First-principles data

Within PBEsol ΔSCF on r2SCAN+rVV10 geometries, a C atom (bonded to H and 2 C, and to 2 Mo of the surface; one of 2 alike) of intact adsorbed (benzene)(1,3-cyclohexadiene)ruthenium on pristine molybdenum (110) substrate (at a coverage of 0.89/nm²) (remark: its lab check passed, but had no case like this; partly dissociated, with a bond stretched by over 18%) is found to have a BE(C 1s) relative to the Fermi edge with single-line experimental calibration of 284.49 eV.
Within r2SCAN ΔSCF on r2SCAN+rVV10 geometries, a C atom (bonded to 2 H and O, and to Si of the surface) of intact adsorbed HCHO on clean NiSi(010) surface (indexed in Pnma with b as the shortest axis) (at a coverage of 0.89/nm²) (remark: its lab check passed, but had no case like this; the thin slab distorts; the surface is metastable, as it has a lower form) is found to have a BE(C 1s) relative to the Fermi edge with single-line experimental calibration of 285.05 eV.
A C atom (bonded to 3 H and N; one of 2 alike) of intact adsorbed HNMe2 on amorphous SiO2 surface with F at an areal density of 4.1 atoms/nm² (at a coverage of 0.69/nm²) was studied in HSE06 ΔSCF on r2SCAN+rVV10 geometries (remark: its lab check passed, but had no case like this; one small patch, and a learned potential made the glass; the surface is metastable, as it has a lower form), where its binding energy Eb of the carbon 1s level with respect to the vacuum level of the surface without adsorbates (calibrated to one measured line) equals 292.38 eV.
A C atom (in C2H5Zn; bonded to 2 H, C and Zn) of reacted ZnEt2 (split into C2H5Zn (on N) and C2H5 (on Si)) on bare β-Si3N4(10-10) (coverage 0.76 per nm²) was studied in HSE06 ΔSCF on r2SCAN+rVV10 geometries (remark: its lab check passed, but had no case like this; other products may be lower), where its binding energy Eb of the carbon 1s level with respect to the vacuum level of the surface without adsorbates (calibrated to one measured line) equals 288.99 eV.